At the r2SCAN meta-GGA level, BAs (space group F-43m) doped with C to 2.3×10²¹ cm⁻³ (6.25% substitution of B) (periodic array of neutral dopants, at the undoped r2SCAN lattice, no spin-orbit coupling) (remark: not checked against measurements; the band is ill-defined at some k-points; the Fermi level is uncertain) shows a height of the Fermi level above the conduction band bottom of 0.405 eV.

According to PBEsol on HSE06 geometries, a nearest-neighbor Zn_Ga–Fe_Ga pair in beta-gallium sesquioxide (charge -1, spin 5/2, on the Ga site with 4 O at a mean 1.84 Å and the Ga site with 6 O at a mean 2.00 Å, about C1 symmetry) has a spin population summed over all Fe atoms of 4.03 electrons, a spin population summed over all Ga atoms of 0.06 electrons, a spin population summed over all O atoms of 0.90 electrons and a spin population summed over all Zn atoms of 0.02 electrons.

At the r2SCAN molecular dynamics level, the recoil ejection of HfF3 from the surface of fluorinated monoclinic HfO2(001) with 7.6 bridging F per nm², then modified by replacing O with 2 F at 0.9 per nm² (kick along the outward normal to the group HfF3 as a whole with ligands that it shared with its neighbours, which has 4 Hf-O and 3 F-Hf bonds to the surface and whose Hf lies 2.30 Å below the highest atom, 1.06 nm² cell at 0 K, one trajectory after a recoil of 23.94 eV, the departing fragment being the kicked atoms with any ligands that hung on them, less any that have broken away) (remark: may be off, as the trajectory didn't conserve energy well) shows a sphere-integrated spin magnetization of the escaping fragment at 13.29 fs of 0.00 μ_B, a sphere-integrated spin magnetization of the escaping fragment at 26.16 fs of 0.00 μ_B, a sphere-integrated spin magnetization of the escaping fragment at 39.89 fs of 0.00 μ_B, a sphere-integrated spin magnetization of the escaping fragment at 54.9 fs of 0.00 μ_B, a sphere-integrated spin magnetization of the escaping fragment at 72.59 fs of 0.00 μ_B and a sphere-integrated spin magnetization of the escaping fragment at 90.39 fs of 0.00 μ_B.

According to r2SCAN+rVV10, SiHCl3 precursor or reactant on an unpassivated β-Si3N4(0001) surface (coverage 0.67 per nm², intact) (remark: the surface is metastable, as it has a lower form; at best metastable, as a reacted form is lower in r2SCAN+rVV10) has a closest bonding distance of adsorbate Cl to surface Si of 2.21 Å, a closest bonding distance of adsorbate Si to surface N of 1.70 Å, a largest Si-Cl bond length change upon adsorption of 0.314 Å and a largest Si-H bond length change upon adsorption of 0.001 Å.

According to r2SCAN+rVV10, the reaction Zn-O + HF → Zn-F + H-O of one molecule with one Zn-O bond in Zn2SiO4 (amorphous) (at one 1.95 Å bond picked as typical, with the attacked Zn bonded to 4 O, and the leaving O to 1 Si and 2 Zn at angles of 109° and 135° to the bond) (remark: barely checked against measurements; a learned potential made the glass; other bonds change too; probably about 0.2 eV too low, to judge by coupled cluster on molecules; the search is unsure in glasses with a metal; the attacked bond doesn't fully break; a higher saddle may lie on the way) has an energy of the activated complex relative to the free gas and the bare glass of 0.56 eV.

According to rev-vdW-DF2, the surface reaction CH4_ads → CH3_ads + H_ads on single-crystal Ir(100) (remark: this method missed its lab check) has an intrinsic activation energy of the surface step, from the adsorbed reactant of 0.36 eV and a transition-state energy referenced to the vapour-phase reactant of 0.21 eV.

According to r2SCAN+rVV10, a regular Al-O bond near the interface of amorphous Al2O3 on monolayer WSe2 (1.8 Å into the amorphous Al2O3 from interface 1, total charge 0, reaction: among the atoms of Al-O + HF, a step that breaks Al-O and O-H and forms Al-F and O-H) (remark: one path at one site in one model; a more direct path may be much lower; may include a change elsewhere in the stack; the top is that of the reactants' approach, before the bond breaks; only H's modes are counted, with one too many at the saddle; not checked against measurements) has a zero-point vibrational energy (ZPVE) correction to the forward barrier height, with H of 0.008 eV, a forward-barrier shift from zero-point motion with deuterium of 0.005 eV, a ΔZPE‡_rev (H) of 0.015 eV, a zero-point correction to the reverse barrier with deuterium of 0.011 eV, a ZPE correction to the reaction energy (H) of -0.008 eV and a ZPE correction to ΔE_rxn with D in place of H of -0.005 eV.

According to ωB97M-V/SMD//B3LYP-D4, Hf–O bond scission in Hf(OH)F2-OHf(OH)3, a molecular model of HfO2, via acidic hydrolysis with H3O⁺ in water (3 further explicit waters, etchant at 1 mol/L, hydrolysis) (remark: this method missed its lab check; the change with temperature is unreliable; the metal has fewer neighbors than in many solids, so may react far more easily than its film; the metal may hold too few waters; ωB97M-V's barriers on metals are below measured ones; forms with a further bridge, which can be much lower, were left out) has an overall free-energy barrier ΔG‡ (80 °C, largest climb from the reactants or any earlier minimum) of 70.4 kJ/mol, a log₁₀(k_TST/s⁻¹) per bond (80 °C, [etchant] = 1 M) of 2.4, an overall free-energy barrier ΔG‡ (160 °C, largest climb from the reactants or any earlier minimum) of 71.6 kJ/mol and a log₁₀(k_TST/s⁻¹) per bond (160 °C, [etchant] = 1 M) of 4.3.

At the r2SCAN on r2SCAN+rVV10 geometries level, one triplet O2 molecule in amorphous Hf2Si2O5N2 (at one cell's lowest site, centred 2.35 Å from the nearest atom of the undisturbed glass, closest contact O to Hf 2.07 Å) (remark: not checked against measurements; a learned potential made the glass; the search can miss sites where the gas takes an electron or reacts; the gas is partly an ion, which semilocal DFT favours; some of the gas's spin passes to the glass) shows a solution energy (relative to the free gas, negative if bound) of 0.33 eV.

At the HSE06 on r2SCAN geometries level, a Ga atom (bonded to 4 O at 1.80 to 1.91 Å) in amorphous In-Ga-O with In:Ga = 3:1 (defect-free, quenched sample 8) (remark: such values missed their lab check; a learned potential made the glass) shows a ⁷¹Ga quadrupole coupling C_Q (eQV_zz/h) of -26.1 MHz.

According to r2SCAN meta-GGA, a Zn atom (bonded to 4 O; to 3 O without the defect; 3.83 Å from the defect) at interstitial H (charge +1; as a hydroxyl; nearest metals Ga at 2.3 Å, Ga at 2.4 Å, Ga at 2.6 Å, Zn at 2.6 Å and Zn at 3.0 Å) in amorphous Ga-Zn-O with Ga:Zn = 2:1 (remark: such values missed their lab check; a learned potential made the glass) has a ⁶⁷Zn quadrupole coupling constant (C_Q) of 34.8 MHz and a η_Q of 0.50.

According to r2SCAN+rVV10//rev-vdW-DF2, the reaction 5 NiAl(s) + Ni(PF3)4(g) → 4 AlF3(s) + 3 Ni2P(s) + AlP(s) (remark: this method missed its lab check, putting depositions too far uphill) has a ΔG_rxn (200 °C, each gas at 1 bar) of -18.78 eV, a ΔG_rxn (300 °C, each gas at 1 bar) of -18.45 eV and a ΔG_rxn (400 °C, each gas at 1 bar) of -18.12 eV.

According to PBEsol on HSE06 geometries, the point defect Ir_Zn in zincite (zinc monoxide) (charge +1, spin 1, about Cs symmetry, nucleus: Zn with 4 O at 1.96 to 1.99 Å, 3.19 Å from the atom with the most spin, mean of 2 alike) (remark: the isotropic part lacks core polarization) has a ⁶⁷Zn isotropic hyperfine interaction A_iso of -1.09 MHz and a ⁶⁷Zn anisotropic hyperfine constant b (A∥ = a + 2b) of -0.49 MHz.

At the HSE06 on r2SCAN geometries level, an O atom (bonded to 1 In, 1 Ga and 1 Zn; 1.62 Å from the defect) at interstitial H (charge -1; as a hydroxyl; nearest metals In at 2.4 Å, In at 2.6 Å, Zn at 2.6 Å, Zn at 2.8 Å and Ga at 2.9 Å) in a-InGaZnO4 (cooling rate 270 K/ps) (remark: such values missed their lab check; a learned potential made the glass; it may ionize in a larger cell; metals trap two of the electrons, and in HSE06 such forms are almost never as stable as charge +1; includes a lasting rearrangement of the glass) shows a ¹⁷O quadrupolar coupling constant C_Q of 2.27 MHz.

According to PBEsol on HSE06 geometries, the point defect Au_Al in α-aluminum(III) oxide (charge -1, spin 1/2, about C1 symmetry, nucleus: Al with 6 O at 1.84 to 2.01 Å, 2.86 Å from the atom with the most spin) (remark: the isotropic part lacks core polarization) has a ²⁷Al Fermi contact coupling A_iso of -5.90 MHz and an axial part b of the aluminum-27 hyperfine interaction (A∥ = A_iso + 2b) of 0.48 MHz.

According to ωB97M-V//r2SCAN+rVV10, the reaction Mg* + 2 HCl(g) + DME(g) → Mg vacancy holding 2 H + MgCl2(DME)(g) (DME = 1,2-dimethoxyethane) at a top Mg atom (originally bonded to 5 O) on MgO (100) surface, no adsorbates (1.41 nm² cell) (remark: not checked against measurements) has an overall reaction energy per atom removed of -0.80 eV.

At the r2SCAN molecular dynamics level, one impact of a neutral 25 eV Cl atom on TiN(100) surface without adsorbates (incident along the normal, on a line that passes 1.08 Å from N at the top and 1.12 Å from Ti 0.2 Å below the top, slab at 0 K) (remark: not checked against measurements; the total energy wasn't well conserved; one trajectory, not a mean) shows an energy along the normal that the reflected Cl lacks to escape of 1.29 eV and a lateral kinetic energy of the reflected Cl (as it comes clear) of 1.12 eV.

According to PBEsol ΔSCF on r2SCAN+rVV10 geometries, a surface Si atom (bonded to 3 Si, and to Cl and W of the adsorbate; 0.6 Å below the adsorbate-free surface's top heavy atom; one of 2 alike) beside reacted WCl5 (split into Cl3W (on Si) and 2 × Cl (on Si)) on bare Si(100) p(2×2) surface with tilted dimers (coverage 0.85 per nm²) (remark: its lab check passed, but had no case like this; other products may be lower) has a BE(Si 2p3/2) relative to E_vac of the surface prior to adsorption (single-line experimental calibration) of 105.15 eV and a Si 2p3/2 CLS relative to the substrate component of 0.81 eV.

At the DD-RSH-CAM level, the point defect Al_i in zinc-blende cadmium(II) telluride in F-43m (remark: a lower state may be missing; a charge may not be stable; the guest may have taken a host atom's site; this method missed its lab check on levels) shows a 0–0 transition energy for hole capture starting from charge state +2 of 1.03 eV.

At the PBE0-D3(BJ) on r2SCAN+rVV10 geometries level, the reaction Si-N + H2S → Si-SH + H-N of one molecule with one Si-N bond in Si2N2O (amorphous) (at one 1.69 Å bond picked as typical, with the attacked Si bonded to 3 N and 1 O, and the leaving N to 3 Si at angles of 121° and 139° to the bond) (remark: not checked against measurements; a learned potential made the glass; other bonds change too) shows a pre-reactive complex energy relative to the separated reactants (free molecule and empty glass) of 2.45 eV.

At the harmonic transition-state theory on RPBE//rev-vdW-DF2 level, the reaction NiCp2* → Ni(cyclo[CCHCHCHCH])(Cp)* + H* on Ni/Si-terminated NiSi(111) precovered with 5.2 Cl per nm² (1.54 nm² cell) (remark: the layer rearranges into a higher form than its reference, and a lower one may exist; the search may have missed a lower arrangement of the layer; may be too fast, as any rise to the separated fragments isn't counted; the reactant is unbound in this method, so this means little) shows a log10 of the rate constant of the forward reaction in s⁻¹ at 200 °C of 2.4, a log10 of the rate constant of the forward reaction in s⁻¹ at 300 °C of 4.4 and a log10 of the rate constant of the forward reaction in s⁻¹ at 400 °C of 5.8.

According to harmonic transition-state theory on optB88-vdW//rev-vdW-DF2, the reaction Ni(CH2CHCH2)(Cp)* → Ni(cyclo[CCHCHCHCH])(CH2CHCH2)* + H* on Ni-terminated δ-Ni2Si(100) (axes b < a < c) precovered with 22.9 Ni per nm² (1.05 nm² cell) (remark: the same calculation in rev-vdW-DF2 missed its lab check on clean surfaces' barriers; the program warned about an electronic state; may be too fast, as any rise to the separated fragments isn't counted) has a log10 of the reaction probability per gas-surface collision at 300 °C of 0.0.

According to r2SCAN-D4//ωB97X-D3(BJ), an intermediate of the gas-phase ligand exchange Pt(CH3)2(cod) + SiH2Cl2 → PtH(CH3)(cod) + SiHCl2CH3 (singlet, whose only reacting bonds are the old Pt-C and the new Pt-H; cod: 1,5-cyclooctadiene) (remark: not checked against measurements) has an enthalpy at 298 K with respect to the infinitely separated reactants of -18.3 kJ/mol.

According to harmonic transition-state theory on rev-vdW-DF2, the reaction Ti(CH3CH(CH2)CH3)CpCl2* → Ti(CH3C(CH2)CH3)CpCl2* + H* on Al-terminated γ-TiAl(110) (remark: this method missed its lab check on barriers; the barrier may be far too high, as the path may not begin at the reactant's lowest pose; further bonds break past the saddle) has a log10 of the rate constant of the forward reaction in s⁻¹ at 200 °C of 7.0, a log10 of the rate constant of the forward reaction in s⁻¹ at 300 °C of 8.0, a log10 of the rate constant of the forward reaction in s⁻¹ at 400 °C of 8.8 and a log10(k_rev/s⁻¹) at 300 °C, per site at unit coverages of 9.8.

At the DD-PBE0 on HSE06 geometries level, a nearest-neighbor H_i–F_O pair in zircon-type ZrSiO4 (charge -1, spin 1/2, about C1 symmetry, nucleus: O with 1 Si at 1.61 Å and 2 Zr at 2.20 to 2.23 Å, 2.23 Å from the atom with the most spin) shows a ¹⁷O A_iso of 3.59 MHz, a ¹⁷O anisotropic HFCC A_aniso (A∥ = A_iso + 2A_aniso) of -1.86 MHz and a Voronoi spin population of the atom of 0.036 electrons.

According to r2SCAN + one-dimensional multiphonon theory with HSE06 coupling, a nearest-neighbor H_i–C_O pair in bixbyite diindium trioxide (net spin 0 μB at charge +3 and 1 μB at charge +2, in a metastable form at charge +3) (remark: it has rearranged away from the named sites; one charge is never the lowest (negative U); from an extrapolated curve; other routes probably dominate; such values missed their lab check badly, and real capture can be far faster) has a σ_n (direct multiphonon, 300 K, q = +3) of 2.6e-15 cm².

At the HSE06 on r2SCAN geometries level, an In atom (bonded to 6 O; 3.96 Å from the defect) at interstitial H (charge +1; as a hydroxyl; nearest metals Ga at 2.4 Å, In at 2.7 Å, Ga at 3.0 Å, Zn at 3.1 Å and Ga at 3.4 Å) in amorphous InGaZnO_x (In/Ga/Zn molar ratio 1/4/1) (remark: such values missed their lab check, which had only other elements; a learned potential made the glass; the sign means little, as η is near 1) shows a ¹¹⁵In C_Q of 143 MHz.

According to r2SCAN+rVV10, a T-phase (P4mm) PbTiO3 (001) layer between two grounded Ir (001) contacts (16 cation planes thick, ending in TiO2 below and PbO above, fcc Ir strained to fit the film, abrupt single-domain model, polarized toward the top interface, at the interface that the polarization points toward) (remark: not checked against measurements) has an interface distance d from the film's terminal cations to the electrode's first atomic layer of 2.69 Å, a rumpling of the electrode's first atomic plane of 0.04 Å, a Bader charge summed over the near half of the electrode, per interface area of -1.92 e/nm², a mean Bader charge on the outermost oxygen atoms of the film of -1.15 e and a height of the film's outermost O atom relative to its last cation plane of -0.54 Å.

According to dielectric-dependent r2SCAN hybrid on r2SCAN geometries, substitutional In on the Al site at the Al-core 30° Shockley partial in aluminium arsenide in F-43m (Burgers vector 1/6⟨112⟩, line along ⟨110⟩, glide plane (111), core structure: glide set, with its core atoms paired along the line, one defect per 16.1 Å of line) (remark: the same calculation in r2SCAN missed its lab check in Si) has a defect–dislocation binding energy for q = 0, positive for attraction of 0.20 eV.

At the HSE06 hybrid DFT level, a nearest-neighbor Ti_Al–C_N pair in wurtzite aluminium nitride in P63mc (charge +1, spin 1/2, about C3v symmetry, nucleus: N with 4 Al at 1.89 to 1.93 Å, 5.04 Å from the atom with the most spin) shows an isotropic part of the nitrogen-14 hyperfine tensor of 0.29 MHz, an axial part b of the ¹⁴N hyperfine interaction (A∥ = a_iso + 2b) of 0.32 MHz, a C_Q(¹⁴N) of 0.23 MHz, a quadrupolar asymmetry parameter η_Q of 0.00, a Voronoi spin population of the atom of 0.005 electrons and a p-orbital spin population in the atom's PAW sphere of 0.003 electrons.

According to r2SCAN meta-GGA, Cl substituting for Si at the coincidence interface of tetragonal MoSi2(110) with Ru(0001) (one solute atom per 1.24 nm², matched at 7:19 surface cells, rotated by 4.2°, Ru strained by 1.6% and 1.3%) (remark: not checked against measurements; an idealized interface, with no sites tried inside the Ru; the conductor would break within itself first) has a ΔE_seg^FS from substitutional bulk MoSi2 sites, solute on the Ru fracture surface (negative = bound) of -5.29 eV.

At the harmonic transition-state theory on optB88-vdW//rev-vdW-DF2 level, the elementary step AlCl3(ads) + CuCl(ads) → AlCl4(ads) + Cu(ads) on η2-CuAl(001) (Al/Cu termination, axes b < c < a) (remark: the same calculation in rev-vdW-DF2 missed its lab check on barriers; only an estimate, as no saddle converged; further bonds break past the saddle) shows a log10 of the forward reaction rate per site in s⁻¹ at unit coverages and 200 °C of 6.5, a log10 of the forward reaction rate per site in s⁻¹ at unit coverages and 300 °C of 7.6, a log10 of the forward reaction rate per site in s⁻¹ at unit coverages and 400 °C of 8.3 and a log10(k_rev/s⁻¹) at 300 °C, per site at unit coverages of 12.2.